Simulation summary

Q: What does DFT-HSE06 give for Nb4B2SnO (P-6m2)?
A: The computed energy band gap is 0.00 eV.

Task: estimate the PET-OMat-S (machine-learned potential) result for orthorhombic GaAl2P2Sb (Imm2) (remark: without LO-TO splitting).
Answer: highest optical phonon frequency at Γ 401 1/cm